rutile VO2 (space group P42/mnm), +2% uniaxial strain along [110], other dimensions held by PET-OMat-S (machine-learned potential) (remark: doubtful: it relaxed to a cell whose proportions differ from the given one's by over 8%) => lowest optical phonon at the zone centre (negative if imaginary) 142.8 cm⁻¹
monoclinic Sb2SSeTe (space group P21/m), +3% equibiaxial strain in (010), other strain components zero by evGW@r²SCAN => calculated band gap 0.72 eV